Computed values

compound & symmetry & functional & maximum local moment m$_{max}$ [μB] & magnetic polarization J [T] & lowest energy among non-FM spin configurations, referenced to FM [meV per magnetic atom] \\
\hline
rubidium gadolinium copper selenide RbGd$_2$CuSe$_4$ & Cmcm, #63 & r2SCAN+rVV10 & 6.98 & 0.00 & -4 \\
Na2Mn(SO4)F2 & C2/c & DFT-r2SCAN & 4.16 & 0.00 & -4 \\